{"formula": "bare W(110)", "case": "surface W atom (bonded to 10 W, and to O of the adsorbate; 0.1 Å above the adsorbate-free surface's top heavy atom; one of 2 alike) beside reacted MoO2Cl2 (split into ClMoO2 (on W) and Cl (on W)), coverage 0.88 per nm²", "xc": "r2SCAN on r2SCAN+rVV10 geometries", "remark": "other products may be lower", "Bader charge of W (ground state) [e]": 0.49, "Bader charge of W (with the core hole, counting its charge) [e]": -0.10, "range of the initial-state W 4f7/2 shifts over the like atoms (highest less lowest) [eV]": 0.21}